Calculated properties

| Crystal | Space group | Case | Method | Density of states within about 0.4 eV of the Fermi level [states/eV per atom] |
|---|---|---|---|---|
| Ti3Nb3Al2C4 | P3m1 | +1.5% biaxial strain in the (0001) plane | LDA | 0.329 |